Simulation summary

When negative charge carriers (e⁻) in Na2Ti3O7-type lithium trititanate is calculated with r2SCAN + spin-orbit coupling, the 600 K Seebeck coefficient when doped to 1e+18 carriers per cubic centimeter is -739 uV/K, the 600 K Seebeck coefficient when doped to 1e+19 carriers per cubic centimeter is -540 uV/K, the 600 K Seebeck coefficient when doped to 1e+20 carriers per cubic centimeter is -343 uV/K and the 600 K Seebeck coefficient when doped to 1e+21 carriers per cubic centimeter is -154 uV/K.

When electrons in Li3Ba2NbN4 (space group C2/c) is calculated with r2SCAN + spin-orbit coupling, the 600 K Seebeck coefficient when doped to 1e+18 carriers per cubic centimeter is -749 uV/K, the 600 K Seebeck coefficient when doped to 1e+19 carriers per cubic centimeter is -551 uV/K, the 600 K Seebeck coefficient when doped to 1e+20 carriers per cubic centimeter is -353 uV/K and the 600 K Seebeck coefficient when doped to 1e+21 carriers per cubic centimeter is -159 uV/K.

We ran HSE06 + spin-orbit coupling on negative charge carriers (e⁻) in TiSn2O6 (space group P42/mnm, No. 136) and found that its 600 K Seebeck coefficient when doped to 1e+18 carriers per cubic centimeter is -598 uV/K, its 600 K Seebeck coefficient when doped to 1e+19 carriers per cubic centimeter is -400 uV/K, its 600 K Seebeck coefficient when doped to 1e+20 carriers per cubic centimeter is -213 uV/K and its 600 K Seebeck coefficient when doped to 1e+21 carriers per cubic centimeter is -89 uV/K.

We ran r2SCAN + spin-orbit coupling on holes in Mg2TaN3 (space group C2/m) and found that its 600 K Seebeck coefficient when doped to 1e+18 carriers per cubic centimeter is 654 uV/K, its 600 K Seebeck coefficient when doped to 1e+19 carriers per cubic centimeter is 458 uV/K, its 600 K Seebeck coefficient when doped to 1e+20 carriers per cubic centimeter is 276 uV/K and its 600 K Seebeck coefficient when doped to 1e+21 carriers per cubic centimeter is 133 uV/K.

When negative charge carriers (e⁻) in ordered Hf0.5Zr0.5O2 (space group P21/c, No. 14) is calculated with r2SCAN + spin-orbit coupling, the 600 K Seebeck coefficient when doped to 1e+18 carriers per cubic centimeter is -756 uV/K, the 600 K Seebeck coefficient when doped to 1e+19 carriers per cubic centimeter is -558 uV/K, the 600 K Seebeck coefficient when doped to 1e+20 carriers per cubic centimeter is -364 uV/K and the 600 K Seebeck coefficient when doped to 1e+21 carriers per cubic centimeter is -193 uV/K.

When negative charge carriers (e⁻) in Sr2Zn2O2SeS (space group P3m1, No. 156) is calculated with r2SCAN + spin-orbit coupling, the 600 K Seebeck coefficient when doped to 1e+18 carriers per cubic centimeter is -428 uV/K, the 600 K Seebeck coefficient when doped to 1e+19 carriers per cubic centimeter is -236 uV/K and the 600 K Seebeck coefficient when doped to 1e+20 carriers per cubic centimeter is -87 uV/K.

We ran r2SCAN + spin-orbit coupling on negative charge carriers (e⁻) in Ag2In2SeS3 (space group C2, No. 5) (remark: The undoped crystal's own electrons and holes change the coefficient by 10 μV/K or more up to 10¹⁸ per cm³ at 900 K, and the second set's often at heavier doping and lower temperature too. Those values hang on the gap, and on giving electrons and holes the same relaxation time. r2SCAN usually makes a gap too narrow. HSE06 gives these bands a gap of 1.36 eV) and found that its 600 K Seebeck coefficient when doped to 1e+18 carriers per cubic centimeter is -322 uV/K, its 600 K Seebeck coefficient when doped to 1e+19 carriers per cubic centimeter is -147 uV/K and its 600 K Seebeck coefficient when doped to 1e+20 carriers per cubic centimeter is -49 uV/K.

We ran HSE06 + spin-orbit coupling on negative charge carriers (e⁻) in K4BeAs2 (space group R-3m, No. 166) and found that its 600 K Seebeck coefficient when doped to 1e+18 carriers per cubic centimeter is -421 uV/K, its 600 K Seebeck coefficient when doped to 1e+19 carriers per cubic centimeter is -229 uV/K and its 600 K Seebeck coefficient when doped to 1e+20 carriers per cubic centimeter is -79 uV/K.

When p-type transport in rock-salt lead monotelluride is calculated with HSE06 + spin-orbit coupling, the 600 K Seebeck coefficient when doped to 1e+18 carriers per cubic centimeter is 80 uV/K, the 600 K Seebeck coefficient when doped to 1e+19 carriers per cubic centimeter is 316 uV/K, the 600 K Seebeck coefficient when doped to 1e+20 carriers per cubic centimeter is 222 uV/K and the 600 K Seebeck coefficient when doped to 1e+21 carriers per cubic centimeter is 96 uV/K.

We ran r2SCAN + spin-orbit coupling on electrons in β-HgS (space group F-43m) (remark: The undoped crystal's own electrons and holes change the coefficient by 10 μV/K or more up to 10¹⁸ per cm³ at 300 K, up to 10¹⁹ at 600 K and up to 10¹⁹ at 900 K, and the second set's often at heavier doping and lower temperature too. Those values hang on the gap, and on giving electrons and holes the same relaxation time. r2SCAN usually makes a gap too narrow. HSE06 gives these bands a gap of 0.37 eV) and found that its 600 K Seebeck coefficient when doped to 1e+18 carriers per cubic centimeter is -55 uV/K and its 600 K Seebeck coefficient when doped to 1e+19 carriers per cubic centimeter is -78 uV/K.

We ran r2SCAN + spin-orbit coupling on electrons in rock-salt SrS (space group Fm-3m) and found that its 600 K Seebeck coefficient when doped to 1e+18 carriers per cubic centimeter is -587 uV/K, its 600 K Seebeck coefficient when doped to 1e+19 carriers per cubic centimeter is -389 uV/K, its 600 K Seebeck coefficient when doped to 1e+20 carriers per cubic centimeter is -200 uV/K and its 600 K Seebeck coefficient when doped to 1e+21 carriers per cubic centimeter is -62 uV/K.

We ran HSE06 + spin-orbit coupling on negative charge carriers (e⁻) in diamond-cubic germanium (space group Fd-3m, No. 227) and found that its 600 K Seebeck coefficient when doped to 1e+18 carriers per cubic centimeter is -513 uV/K, its 600 K Seebeck coefficient when doped to 1e+19 carriers per cubic centimeter is -318 uV/K, its 600 K Seebeck coefficient when doped to 1e+20 carriers per cubic centimeter is -143 uV/K and its 600 K Seebeck coefficient when doped to 1e+21 carriers per cubic centimeter is -64 uV/K.

We ran HSE06 + spin-orbit coupling on electrons in Cu2SiS3 (space group Imm2) and found that its 600 K Seebeck coefficient when doped to 1e+18 carriers per cubic centimeter is -598 uV/K, its 600 K Seebeck coefficient when doped to 1e+19 carriers per cubic centimeter is -401 uV/K, its 600 K Seebeck coefficient when doped to 1e+20 carriers per cubic centimeter is -210 uV/K and its 600 K Seebeck coefficient when doped to 1e+21 carriers per cubic centimeter is -75 uV/K.

We ran r2SCAN + spin-orbit coupling on negative charge carriers (e⁻) in In2TeS2 (space group I41md, No. 109) and found that its 600 K Seebeck coefficient when doped to 1e+18 carriers per cubic centimeter is -410 uV/K, its 600 K Seebeck coefficient when doped to 1e+19 carriers per cubic centimeter is -219 uV/K and its 600 K Seebeck coefficient when doped to 1e+20 carriers per cubic centimeter is -78 uV/K.

We ran HSE06 + spin-orbit coupling on electrons in Ba4Zr3O10 (space group I4/mmm) and found that its 600 K Seebeck coefficient when doped to 1e+18 carriers per cubic centimeter is -552 uV/K, its 600 K Seebeck coefficient when doped to 1e+19 carriers per cubic centimeter is -354 uV/K, its 600 K Seebeck coefficient when doped to 1e+20 carriers per cubic centimeter is -166 uV/K and its 600 K Seebeck coefficient when doped to 1e+21 carriers per cubic centimeter is -75 uV/K.

We ran HSE06 + spin-orbit coupling on negative charge carriers (e⁻) in SrCl2·2H2O (space group C2/c, No. 15) and found that its 600 K Seebeck coefficient when doped to 1e+18 carriers per cubic centimeter is -465 uV/K, its 600 K Seebeck coefficient when doped to 1e+19 carriers per cubic centimeter is -270 uV/K and its 600 K Seebeck coefficient when doped to 1e+20 carriers per cubic centimeter is -104 uV/K.

We ran r2SCAN + spin-orbit coupling on negative charge carriers (e⁻) in LiNb3O8 (lithium triniobate) (space group Cmcm, No. 63) and found that its 600 K Seebeck coefficient when doped to 1e+18 carriers per cubic centimeter is -654 uV/K, its 600 K Seebeck coefficient when doped to 1e+19 carriers per cubic centimeter is -455 uV/K, its 600 K Seebeck coefficient when doped to 1e+20 carriers per cubic centimeter is -259 uV/K and its 600 K Seebeck coefficient when doped to 1e+21 carriers per cubic centimeter is -77 uV/K.

We ran r2SCAN + spin-orbit coupling on p-type transport in Pt3Si (space group C2/m, No. 12) (remark: The undoped crystal's own electrons and holes change the coefficient by 10 μV/K or more up to 10²¹ per cm³ at 300 K, up to 10²¹ at 600 K and up to 10²¹ at 900 K, and the second set's often at heavier doping and lower temperature too. Those values hang on the overlap, and on giving electrons and holes the same relaxation time) and found that its 600 K Seebeck coefficient when doped to 1e+18 carriers per cubic centimeter is 13 uV/K, its 600 K Seebeck coefficient when doped to 1e+19 carriers per cubic centimeter is 13 uV/K, its 600 K Seebeck coefficient when doped to 1e+20 carriers per cubic centimeter is 17 uV/K and its 600 K Seebeck coefficient when doped to 1e+21 carriers per cubic centimeter is 45 uV/K.

When p-type transport in Ba2P2S6 (barium hexathiodiphosphate(IV)) (space group P21/c, No. 14) is calculated with HSE06 + spin-orbit coupling, the 600 K Seebeck coefficient when doped to 1e+18 carriers per cubic centimeter is 770 uV/K, the 600 K Seebeck coefficient when doped to 1e+19 carriers per cubic centimeter is 572 uV/K, the 600 K Seebeck coefficient when doped to 1e+20 carriers per cubic centimeter is 374 uV/K and the 600 K Seebeck coefficient when doped to 1e+21 carriers per cubic centimeter is 178 uV/K.

When negative charge carriers (e⁻) in Sr3BN3 (space group P4/mmm, No. 123) is calculated with r2SCAN + spin-orbit coupling (remark: The undoped crystal's own electrons and holes change the coefficient by 10 μV/K or more up to 10¹⁸ per cm³ at 900 K, and the second set's often at heavier doping and lower temperature too. Those values hang on the gap, and on giving electrons and holes the same relaxation time. r2SCAN usually makes a gap too narrow. HSE06 gives these bands a gap of 1.30 eV), the 600 K Seebeck coefficient when doped to 1e+18 carriers per cubic centimeter is -451 uV/K, the 600 K Seebeck coefficient when doped to 1e+19 carriers per cubic centimeter is -258 uV/K and the 600 K Seebeck coefficient when doped to 1e+20 carriers per cubic centimeter is -98 uV/K.

We ran HSE06 + spin-orbit coupling on holes in ScV3O9 (space group C2/c) (remark: The holes are so heavy that they may hop rather than move in bands, which the calculation assumes) and found that its 600 K Seebeck coefficient when doped to 1e+18 carriers per cubic centimeter is 811 uV/K, its 600 K Seebeck coefficient when doped to 1e+19 carriers per cubic centimeter is 613 uV/K, its 600 K Seebeck coefficient when doped to 1e+20 carriers per cubic centimeter is 414 uV/K and its 600 K Seebeck coefficient when doped to 1e+21 carriers per cubic centimeter is 214 uV/K.

When p-type transport in Ag2CdSiSe3S (space group Cm, No. 8) is calculated with r2SCAN + spin-orbit coupling (remark: The undoped crystal's own electrons and holes change the coefficient by 10 μV/K or more up to 10¹⁸ per cm³ at 900 K, and the second set's often at heavier doping and lower temperature too. Those values hang on the gap, and on giving electrons and holes the same relaxation time. r2SCAN usually makes a gap too narrow. HSE06 gives these bands a gap of 1.51 eV), the 600 K Seebeck coefficient when doped to 1e+18 carriers per cubic centimeter is 647 uV/K, the 600 K Seebeck coefficient when doped to 1e+19 carriers per cubic centimeter is 450 uV/K, the 600 K Seebeck coefficient when doped to 1e+20 carriers per cubic centimeter is 260 uV/K and the 600 K Seebeck coefficient when doped to 1e+21 carriers per cubic centimeter is 112 uV/K.

When p-type transport in Ba2YInS5 (space group Cmc21, No. 36) is calculated with r2SCAN + spin-orbit coupling, the 600 K Seebeck coefficient when doped to 1e+18 carriers per cubic centimeter is 670 uV/K, the 600 K Seebeck coefficient when doped to 1e+19 carriers per cubic centimeter is 472 uV/K, the 600 K Seebeck coefficient when doped to 1e+20 carriers per cubic centimeter is 282 uV/K and the 600 K Seebeck coefficient when doped to 1e+21 carriers per cubic centimeter is 128 uV/K.

We ran HSE06 + spin-orbit coupling on holes in Ca4Bi2O (space group I4/mmm) and found that its 600 K Seebeck coefficient when doped to 1e+18 carriers per cubic centimeter is 474 uV/K, its 600 K Seebeck coefficient when doped to 1e+19 carriers per cubic centimeter is 280 uV/K and its 600 K Seebeck coefficient when doped to 1e+20 carriers per cubic centimeter is 115 uV/K.

We ran HSE06 + spin-orbit coupling on holes in K2S (space group Fm-3m) (remark: The holes are so heavy that they may hop rather than move in bands, which the calculation assumes) and found that its 600 K Seebeck coefficient when doped to 1e+18 carriers per cubic centimeter is 947 uV/K, its 600 K Seebeck coefficient when doped to 1e+19 carriers per cubic centimeter is 749 uV/K, its 600 K Seebeck coefficient when doped to 1e+20 carriers per cubic centimeter is 550 uV/K and its 600 K Seebeck coefficient when doped to 1e+21 carriers per cubic centimeter is 352 uV/K.

We ran r2SCAN + spin-orbit coupling on negative charge carriers (e⁻) in Zn(HSO4)2 (zinc bisulfate) (space group P21/c, No. 14) and found that its 600 K Seebeck coefficient when doped to 1e+18 carriers per cubic centimeter is -508 uV/K, its 600 K Seebeck coefficient when doped to 1e+19 carriers per cubic centimeter is -312 uV/K and its 600 K Seebeck coefficient when doped to 1e+20 carriers per cubic centimeter is -134 uV/K.

When negative charge carriers (e⁻) in Mg3SeS2 (space group Immm, No. 71) is calculated with r2SCAN + spin-orbit coupling, the 600 K Seebeck coefficient when doped to 1e+18 carriers per cubic centimeter is -542 uV/K, the 600 K Seebeck coefficient when doped to 1e+19 carriers per cubic centimeter is -346 uV/K, the 600 K Seebeck coefficient when doped to 1e+20 carriers per cubic centimeter is -162 uV/K and the 600 K Seebeck coefficient when doped to 1e+21 carriers per cubic centimeter is -47 uV/K.

When negative charge carriers (e⁻) in SrNb2O4 (space group Pbcm, No. 57) is calculated with HSE06 + spin-orbit coupling, the 600 K Seebeck coefficient when doped to 1e+18 carriers per cubic centimeter is -693 uV/K, the 600 K Seebeck coefficient when doped to 1e+19 carriers per cubic centimeter is -495 uV/K, the 600 K Seebeck coefficient when doped to 1e+20 carriers per cubic centimeter is -297 uV/K and the 600 K Seebeck coefficient when doped to 1e+21 carriers per cubic centimeter is -104 uV/K.

When p-type transport in hexagonal lanthanum tribromide is calculated with HSE06 + spin-orbit coupling, the 600 K Seebeck coefficient when doped to 1e+18 carriers per cubic centimeter is 700 uV/K, the 600 K Seebeck coefficient when doped to 1e+19 carriers per cubic centimeter is 502 uV/K, the 600 K Seebeck coefficient when doped to 1e+20 carriers per cubic centimeter is 307 uV/K and the 600 K Seebeck coefficient when doped to 1e+21 carriers per cubic centimeter is 129 uV/K.

We ran HSE06 + spin-orbit coupling on p-type transport in BaLa2PtO5 (space group P4/mbm, No. 127) and found that its 600 K Seebeck coefficient when doped to 1e+18 carriers per cubic centimeter is 768 uV/K, its 600 K Seebeck coefficient when doped to 1e+19 carriers per cubic centimeter is 570 uV/K, its 600 K Seebeck coefficient when doped to 1e+20 carriers per cubic centimeter is 373 uV/K and its 600 K Seebeck coefficient when doped to 1e+21 carriers per cubic centimeter is 182 uV/K.

When p-type transport in Na2Zn2O3 (space group P21/c, No. 14) is calculated with HSE06 + spin-orbit coupling, the 600 K Seebeck coefficient when doped to 1e+18 carriers per cubic centimeter is 664 uV/K, the 600 K Seebeck coefficient when doped to 1e+19 carriers per cubic centimeter is 466 uV/K, the 600 K Seebeck coefficient when doped to 1e+20 carriers per cubic centimeter is 279 uV/K and the 600 K Seebeck coefficient when doped to 1e+21 carriers per cubic centimeter is 133 uV/K.

We ran r2SCAN + spin-orbit coupling on p-type transport in MgCdTeSe (space group R3m, No. 160) and found that its 600 K Seebeck coefficient when doped to 1e+18 carriers per cubic centimeter is 530 uV/K, its 600 K Seebeck coefficient when doped to 1e+19 carriers per cubic centimeter is 333 uV/K, its 600 K Seebeck coefficient when doped to 1e+20 carriers per cubic centimeter is 149 uV/K and its 600 K Seebeck coefficient when doped to 1e+21 carriers per cubic centimeter is 46 uV/K.